Calculated properties

Task: estimate the r2SCAN meta-GGA result for Ag2 O10 U1 W2 (Pnma).
Answer: mean Bader basin volume (Ag) 18.4 Å³, mean Bader basin volume (U) 14.3 Å³, mean Bader basin volume (W) 9.0 Å³ and mean Bader basin volume (O) 13.3 Å³

Q: What does r2SCAN+rVV10 give for Br3 H2 I1 Np2 (P3m1)?
A: The volume is 24.9 Å³/atom.

Task: estimate the HSE06 hybrid DFT result for Cu1 Gd2 O12 Se4 (P2$_{1}$/c).
Answer: computed least direct gap 3.92 eV

Q: What does r2SCAN meta-GGA give for Fe1 S1 Se1 (P2$_{1}$/c)?
A: The electrons per atom (filled shells, Fe 3d) is 6.9, the band centre from the valence band top (filled shells, Fe 3d) is -1.43 eV, the electrons per atom (filled shells, Se 4p) is 4.2, the band centre from the valence band top (filled shells, Se 4p) is -4.28 eV, the electrons per atom (filled shells, S 3p) is 4.4 and the band centre from the valence band top (filled shells, S 3p) is -4.61 eV.

Q: What does r2SCAN+SOC give for RbKZrF6 (P-31c)?
A: The valence spin splitting is 0.00 meV, the valence spin splitting coefficient α is 0.00 eV Å, the conduction spin splitting is 0.00 meV and the conduction spin splitting coefficient α is 0.00 eV Å.

Task: estimate the r2SCAN meta-GGA result for Au1 Sb3 Zr5 (P6$_{3}$/mcm).
Answer: nearest neighbours (Zr–Au) 2.82 Å, nearest neighbours (Zr–Zr) 2.94 Å and nearest neighbours (Zr–Sb) 2.97 Å

Task: estimate the r2SCAN shifted to the HSE06 gap result for niobium(IV) pyrophosphate (Pca2$_{1}$).
Answer: computed onset above band gap 0.10 eV, onset of direct absorption at 10 per μm 1.94 eV, direct absorption at 589 nm 21 per μm and efficiency of an ideal solar cell 0.5 μm thick by direct absorption 18.3 %

Q: What does r2SCAN meta-GGA give for Ag1 Ir1 La3 (P$\bar{1}$)?
A: The formation energy is -0.49 eV/atom.

Task: estimate the HSE06 hybrid DFT result for Cd1 Cl6 Ge1 Sr1 (P4$_{2}$nm).
Answer: computed band gap 4.11 eV

Q: What does r2SCAN meta-GGA give for calcium magnesium oxide (Pnma)?
A: The elastic constant (C44) is 52.0 GPa, the elastic constant (C55) is 66.8 GPa and the elastic constant (C66) is 66.9 GPa.

Q: What does r2SCAN meta-GGA give for Li4 O5 Se1 (C2/c)?
A: The gap slope with pressure is 42.5 meV/GPa, the computed gap slope with log volume is -3.18 eV, the computed least direct gap slope with log volume is -3.23 eV and the hydrostatic bulk modulus is 74.9 GPa.

Q: What does r2SCAN+rVV10 give for CaPbHgCl6 (P-31c)?
A: The electrons per atom (filled shells, Pb 6s) is 2.0, the band centre from the valence band top (filled shells, Pb 6s) is -5.96 eV, the electrons per atom (filled shells, Pb 6p) is 1.2, the electrons per atom (filled shells, Hg 5d) is 10, the band centre from the valence band top (filled shells, Hg 5d) is -5.39 eV and the electrons per atom (filled shells, Cl 3p) is 5.6.